DFT results

Compound, System, Functional, Remark, Segregation energy from a substitutional site in bulk NiAl (negative if bound) (most stable site) [eV]
Si on an Al site at the Σ9 (221)[11̄0] symmetric tilt grain boundary of CsCl-structured NiAl, areal solute density 1/0.74 nm⁻², DFT-PBEsol, not checked against measurements, -0.38